Computed values

crystal, case, functional, remark, Bader charge on Ru in the ground state [e], atoms-in-molecules (AIM) charge on Ru with the core vacancy present and its charge counted [e]
pristine Ru(0001), "surface Ru atom (bonded to H and 9 Ru; level with the adsorbate-free surface's top heavy atom; one of 2 alike) beside the adsorbed product of the step Cu(acac)2 → Cu(acac)* + acac*, surface coverage 0.99 nm⁻²", r²SCAN on r²SCAN+rVV10 geometries, the product may have lower forms, 0.02, -0.25